compound & space group & system & method & result & expt. \\
\hline
SiC & Cm & - & PET-OMat-S (machine-learned potential) & formation energy 0.34 eV/atom & SiC (cubic, beta, F-43m): formation enthalpy -65.3 kJ/mol (298.15 K) \\
Mg2H2O3 & - & sheet, +0.75% biaxial strain in its plane & PET-OMat-S+D3(BJ) (machine-learned potential) & lowest optical phonon at the zone centre (negative if imaginary) 137.8 cm⁻¹ & - \\
O$_{9}$TeW$_{2}$ & Cmmm & - & DFT-PBEsol & lattice constant a 7.395 Å; lattice constant b 12.69 Å; lattice constant c 3.804 Å; density 5.948 g/cm³; mean distance to the nearest neighbour 1.903 Å; shortest distance from O to its first shell of neighbours 1.902 Å & - \\
Ag5CuSn2 & Immm & - & DFT-PBE & lowest optical phonon at the zone centre (negative if imaginary) 36.70 cm⁻¹ & - \\
Mg$_{2}$OS & P-6m2 & P = 10 GPa & CHGNet 0.3.0 (machine-learned potential) & volume 12.5 Å³/atom & - \\
graphane (CH) & P-3m1 & - & HSE06@PBE & theoretical smallest direct gap 4.783 eV & - \\
Tb2Mn11Fe6 & R-3m & - & DFT-PBE & formation energy 0.05 eV/atom & - \\
WReS2Se2 & P-6m2 & at 2 GPa & SCAN & theoretical band gap 0.00 eV & - \\